Calculated properties

Crystal & Case & Theory & Remark & Harmonic wavenumber [cm-1] \\
\hline
a-SiO$_{2}$ surface at a coverage of 4.1 OH/nm² & band of the symmetric Si-O stretch of OH bonded to Si (one mode per cell) at the reacting site after the step O-H* + SiMe3Cl → O-SiMe3* + HCl, supercell cross-section 1.5 nm² & rev-vdW-DF2 & such values missed their lab check in r2SCAN+rVV10; one small patch, and a learned potential made the glass; the product may have lower forms & 880 \\